When Al2 Ca1 F2 O8 Sr5 (Fmm2, #42) is calculated with r2SCAN (remark: signs depend on the cell's orientation), the Pockels coefficient (r42) is 0.71 pm/V, the Pockels coefficient (r23) is 0.29 pm/V, the Pockels coefficient (r51) is 0.15 pm/V, the Pockels coefficient (r33) is -0.07 pm/V and the Pockels coefficient (r13) is 0.04 pm/V.
When Ag2 Se3 Si1 (Cc, #9) is calculated with r²SCAN and r²SCAN+rVV10 (remark: signs depend on the cell's orientation), the Pockels coefficient (r11) is 5.48 pm/V, the Pockels coefficient (r21) is -2.70 pm/V, the Pockels coefficient (r62) is -2.35 pm/V, the Pockels coefficient (r23) is 1.75 pm/V, the Pockels coefficient (r42) is 1.54 pm/V and the Pockels coefficient (r31) is -1.22 pm/V.